Simulation summary

When Zr2Ru5SiB2 (P4/mbm) is calculated with r²SCAN, the elastic shear modulus is 135 GPa and the Young's modulus of elasticity is 346 GPa. We ran r2SCAN+rVV10 on Fm-3m LaTe(100) on Pm-3m HfRu(100), fit 2 and found that its work of separation (WoS) is 2.66 J/m², its minimum distance across the interface d_min is 2.34 angstrom and its junction contact potential is -1.12 eV. When Pnma Cr3C2(001) on Imma SiB3(100) is calculated with r2SCAN+rVV10, the minimum distance across the interface d_min is 1.64 angstrom and the dipole potential step across the interface is -0.620 eV. We ran r2SCAN+rVV10 on the cubic CdSe (110)/orthorhombic LaYO3 (001) interface and found that its work of separation (WoS) is 1.14 J/m² and its minimum distance across the interface d_min is 2.15 angstrom.